Calculated properties

## PZT 50/50 (Pb2ZrTiO6) (space group R3m), interstitial Mo
HSE06 hybrid DFT results
remark: a lower state may be missing; this method missed its lab check on levels
ZPL for capture of a valence-band hole (initial charge state +3): 1.97 eV
E_rel (h⁺ capture at q = +3): 1.09 eV
PL peak position for radiative hole capture by the +3 charge state: 0.89 eV
emission FWHM at 300 K for hole capture in charge state +3: 0.69 eV

## ScAl7N8 (space group Cm), La on Sc's site, an ordered alloy
r2SCAN with HSE06 band edges + a polaron self-interaction correction results
zero-phonon line energy E_ZPL for capture of an electron by the defect with charge +1: 4.10 eV
relaxation energy for electron capture in charge state +1: 0.65 eV
mean phonon energy ħω for electron capture at q = +1: 68 meV
lower bound on the HR factor for electron capture at charge +1: 9.6
classical ΔE_b for nonradiative electron capture at charge +1: 4.52 eV
spectral width of the emission at T = 300 K (e⁻ capture, initial q = +1): 0.53 eV

## m-zirconium dioxide, H-on-O substitution, 4e site, 3 Zr + 1 O neighbors, mean distance 2.21 Å
HSE06 hybrid DFT results
remark: a charge may not be stable; this method missed its lab check on levels
ZPL for capture of a valence-band hole (initial charge state 0): 4.91 eV
E_rel (h⁺ capture at q = 0): 0.89 eV
avg. phonon energy (h⁺ capture at q = 0): 69 meV
Huang–Rhys factor S (lower bound, hole capture, q = 0): 12.9
classical activation barrier to radiationless hole capture at a centre of charge 0: 4.54 eV
PL peak position for radiative hole capture by the 0 charge state: 4.02 eV

## ferroelectric LiTaO3 (space group R3c), Mg on Li's site
r2SCAN with HSE06 band edges results
remark: this method missed its lab check on levels
ZPL for capture of a valence-band hole (initial charge state 0): 5.17 eV
E_rel (h⁺ capture at q = 0): 0.69 eV
avg. phonon energy (h⁺ capture at q = 0): 89 meV
Huang–Rhys factor S (lower bound, hole capture, q = 0): 7.8
classical activation barrier to radiationless hole capture at a centre of charge 0: 7.30 eV
emission FWHM at 300 K for hole capture in charge state 0: 0.60 eV

## HZO (HfZrO4) (space group Cmmm), Pb-on-Zr substitution
r2SCAN with HSE06 band edges results
ZPL for capture of a valence-band hole (initial charge state -2): 2.71 eV
E_rel (h⁺ capture at q = -2): 0.90 eV
avg. phonon energy (h⁺ capture at q = -2): 68 meV
Huang–Rhys factor S (lower bound, hole capture, q = -2): 13.2
classical activation barrier to radiationless hole capture at a centre of charge -2: 0.92 eV
emission FWHM at 300 K for hole capture in charge state -2: 0.62 eV

## B-Ta2O5 (space group C2/c), interstitial Mo
DD-RSH-CAM results
remark: a lower state may be missing; this method missed its lab check on levels
zero-phonon line energy E_ZPL for capture of an electron by the defect with charge +5: 3.00 eV
relaxation energy for electron capture in charge state +5: 1.12 eV
mean phonon energy ħω for electron capture at q = +5: 80 meV
lower bound on the HR factor for electron capture at charge +5: 14.0
classical ΔE_b for nonradiative electron capture at charge +5: 0.79 eV
PL peak position for radiative electron capture by the +5 charge state: 1.88 eV

## zincblende aluminum arsenide, Rh-on-Al substitution
DD-RSH-CAM results
zero-phonon line energy E_ZPL for capture of an electron by the defect with charge +1: 1.64 eV
relaxation energy for electron capture in charge state +1: 0.32 eV
mean phonon energy ħω for electron capture at q = +1: 25 meV
lower bound on the HR factor for electron capture at charge +1: 12.4
classical ΔE_b for nonradiative electron capture at charge +1: 1.39 eV
PL peak position for radiative electron capture by the +1 charge state: 1.32 eV

## indium gallium zinc oxide (ZnInGaO4) (space group R3m), vanadium-on-Ga substitution
r2SCAN with HSE06 band edges results
remark: this method missed its lab check on levels
ZPL for capture of a valence-band hole (initial charge state +1): 1.70 eV
E_rel (h⁺ capture at q = +1): 0.78 eV
avg. phonon energy (h⁺ capture at q = +1): 76 meV
Huang–Rhys factor S (lower bound, hole capture, q = +1): 10.3
classical activation barrier to radiationless hole capture at a centre of charge +1: 0.27 eV
emission FWHM at 300 K for hole capture in charge state +1: 0.60 eV

## 4H-SiC (space group P63mc), Sn on C's site, on the 2b site with 4 Si neighbours at a mean 1.88 Å
HSE06 hybrid DFT results
zero-phonon line energy E_ZPL for capture of an electron by the defect with charge +1: 2.24 eV
relaxation energy for electron capture in charge state +1: 0.39 eV
mean phonon energy ħω for electron capture at q = +1: 83 meV
lower bound on the HR factor for electron capture at charge +1: 4.7
classical ΔE_b for nonradiative electron capture at charge +1: 2.20 eV
PL peak position for radiative electron capture by the +1 charge state: 1.85 eV

## cubic indium phosphide (space group F-43m), Ag-on-In substitution
HSE06 hybrid DFT results
zero-phonon line energy E_ZPL for capture of an electron by the defect with charge -1: 0.68 eV
relaxation energy for electron capture in charge state -1: 0.14 eV
mean phonon energy ħω for electron capture at q = -1: 26 meV
lower bound on the HR factor for electron capture at charge -1: 5.4
classical ΔE_b for nonradiative electron capture at charge -1: 0.51 eV
PL peak position for radiative electron capture by the -1 charge state: 0.54 eV

## α-silicon nitride, interstitial Al
r2SCAN with HSE06 band edges results
remark: a lower state may be missing; the guest may have taken a host atom's site
ZPL for capture of a valence-band hole (initial charge state 0): 3.38 eV
E_rel (h⁺ capture at q = 0): 0.82 eV
emission FWHM at 300 K for hole capture in charge state 0: 0.62 eV

## 2H-molybdenum disulphide, As-on-Mo substitution
r2SCAN+rVV10 with HSE06 band edges results
remark: this method missed its lab check on levels
zero-phonon line energy E_ZPL for capture of an electron by the defect with charge 0: 1.10 eV
relaxation energy for electron capture in charge state 0: 0.06 eV
spectral width of the emission at T = 300 K (e⁻ capture, initial q = 0): 0.13 eV

## 2H-tungsten disulfide, interstitial Ru
HSE06 hybrid DFT results
remark: a lower state may be missing; this method missed its lab check on levels
ZPL for capture of a valence-band hole (initial charge state -1): 0.96 eV
E_rel (h⁺ capture at q = -1): 0.11 eV
avg. phonon energy (h⁺ capture at q = -1): 43 meV
Huang–Rhys factor S (lower bound, hole capture, q = -1): 2.6
classical activation barrier to radiationless hole capture at a centre of charge -1: 1.63 eV
PL peak position for radiative hole capture by the -1 charge state: 0.85 eV

## zincblende gallium phosphide, interstitial N
HSE06 hybrid DFT results
remark: a lower state may be missing; this method missed its lab check on levels
ZPL for capture of a valence-band hole (initial charge state -1): 1.44 eV
E_rel (h⁺ capture at q = -1): 0.40 eV
avg. phonon energy (h⁺ capture at q = -1): 29 meV
classical activation barrier to radiationless hole capture at a centre of charge -1: 0.69 eV
PL peak position for radiative hole capture by the -1 charge state: 1.05 eV
emission FWHM at 300 K for hole capture in charge state -1: 0.35 eV

## hexagonal gallium nitride, interstitial Ta
r2SCAN with HSE06 band edges results
remark: a lower state may be missing; an unsure finite-size correction; the guest may have taken a host atom's site
ZPL for capture of a valence-band hole (initial charge state +2): 2.32 eV
E_rel (h⁺ capture at q = +2): 0.59 eV
avg. phonon energy (h⁺ capture at q = +2): 72 meV
Huang–Rhys factor S (lower bound, hole capture, q = +2): 8.2
classical activation barrier to radiationless hole capture at a centre of charge +2: 1.26 eV
emission FWHM at 300 K for hole capture in charge state +2: 0.52 eV

## GeSi3 (space group P-4m2), Ti-on-Si substitution, chemically ordered alloy, 2g lattice site, coordination shell of 2 Si and 2 Ge with mean radius 2.38 Å
DD-RSH-CAM results
remark: this method missed its lab check on levels
ZPL for capture of a valence-band hole (initial charge state -1): 0.70 eV
E_rel (h⁺ capture at q = -1): 0.05 eV
PL peak position for radiative hole capture by the -1 charge state: 0.65 eV
emission FWHM at 300 K for hole capture in charge state -1: 0.12 eV

## zincblende zinc selenide, C-on-Se substitution
HSE06 hybrid DFT results
ZPL for capture of a valence-band hole (initial charge state -2): 1.24 eV
E_rel (h⁺ capture at q = -2): 0.38 eV
avg. phonon energy (h⁺ capture at q = -2): 32 meV
Huang–Rhys factor S (lower bound, hole capture, q = -2): 12.1
classical activation barrier to radiationless hole capture at a centre of charge -2: 0.49 eV
PL peak position for radiative hole capture by the -2 charge state: 0.86 eV

## cubic SrTiO3 (space group Pm-3m), B on Sr's site
DD-RSH-CAM results
remark: this method missed its lab check on levels
ZPL for capture of a valence-band hole (initial charge state 0): 3.81 eV
E_rel (h⁺ capture at q = 0): 0.96 eV
avg. phonon energy (h⁺ capture at q = 0): 94 meV
Huang–Rhys factor S (lower bound, hole capture, q = 0): 10.2
classical activation barrier to radiationless hole capture at a centre of charge 0: 2.14 eV
PL peak position for radiative hole capture by the 0 charge state: 2.86 eV

## α-calcium fluoride, vanadium-on-Ca substitution
r2SCAN with HSE06 band edges results
remark: this method missed its lab check on levels
ZPL for capture of a valence-band hole (initial charge state 0): 5.63 eV
E_rel (h⁺ capture at q = 0): 2.07 eV
avg. phonon energy (h⁺ capture at q = 0): 42 meV
Huang–Rhys factor S (lower bound, hole capture, q = 0): 48.8
classical activation barrier to radiationless hole capture at a centre of charge 0: 1.53 eV
emission FWHM at 300 K for hole capture in charge state 0: 0.85 eV

## boron nitride (BN) (space group F-43m), interstitial Fe
HSE06 hybrid DFT results
remark: a lower state may be missing; this method missed its lab check on levels
zero-phonon line energy E_ZPL for capture of an electron by the defect with charge +2: 3.45 eV
relaxation energy for electron capture in charge state +2: 0.64 eV
mean phonon energy ħω for electron capture at q = +2: 134 meV
lower bound on the HR factor for electron capture at charge +2: 4.8
classical ΔE_b for nonradiative electron capture at charge +2: 3.05 eV
PL peak position for radiative electron capture by the +2 charge state: 2.80 eV

## zinc-blende GaAs (space group F-43m), C on Ga's site
r2SCAN with HSE06 band edges results
remark: this method missed its lab check on levels
ZPL for capture of a valence-band hole (initial charge state 0): 0.91 eV
E_rel (h⁺ capture at q = 0): 0.13 eV
avg. phonon energy (h⁺ capture at q = 0): 25 meV
Huang–Rhys factor S (lower bound, hole capture, q = 0): 5.3
classical activation barrier to radiationless hole capture at a centre of charge 0: 1.13 eV
emission FWHM at 300 K for hole capture in charge state 0: 0.20 eV

## rutile tin dioxide, Ga-on-Sn substitution
DD-RSH-CAM results
remark: this method missed its lab check on levels
zero-phonon line energy E_ZPL for capture of an electron by the defect with charge 0: 2.17 eV
relaxation energy for electron capture in charge state 0: 1.43 eV
mean phonon energy ħω for electron capture at q = 0: 52 meV
lower bound on the HR factor for electron capture at charge 0: 27.3
classical ΔE_b for nonradiative electron capture at charge 0: 0.10 eV
PL peak position for radiative electron capture by the 0 charge state: 0.74 eV

## Al7BN8 (space group Cm), vanadium (V, which isn't a vacancy) on Al's site, an ordered alloy, on the 4b site with 4 N neighbours at a mean 1.90 Å
DD-RSH-CAM results
remark: a charge may not be stable; this method missed its lab check on levels
zero-phonon line energy E_ZPL for capture of an electron by the defect with charge +1: 3.59 eV
relaxation energy for electron capture in charge state +1: 0.96 eV
mean phonon energy ħω for electron capture at q = +1: 95 meV
lower bound on the HR factor for electron capture at charge +1: 10.0
classical ΔE_b for nonradiative electron capture at charge +1: 1.80 eV
PL peak position for radiative electron capture by the +1 charge state: 2.63 eV

## diamond (carbon), Ti on a lattice site
HSE06 hybrid DFT results
remark: this method missed its lab check on levels
ZPL for capture of a valence-band hole (initial charge state -1): 4.12 eV
E_rel (h⁺ capture at q = -1): 0.22 eV
avg. phonon energy (h⁺ capture at q = -1): 60 meV
classical activation barrier to radiationless hole capture at a centre of charge -1: 17.30 eV
PL peak position for radiative hole capture by the -1 charge state: 3.90 eV
emission FWHM at 300 K for hole capture in charge state -1: 0.30 eV